Calculated properties

- HfSi5C6 in P3m1: PBEsol lowest zone-center optical phonon frequency (negative if imaginary) 15.59 cm^-1